With PBEsol ΔSCF on r2SCAN geometries, we obtain for Hf on Al's site next to Y on Al's site in alpha-Al2O3 (space group R-3c) (charge -1, atom: Y with 6 O at 2.08 to 2.36 Å, part of the defect) (remark: such values missed their lab check, which had only other elements) an Y 3d XPS chemical shift vs. Y on the Al site (q = 0) of -1.72 eV.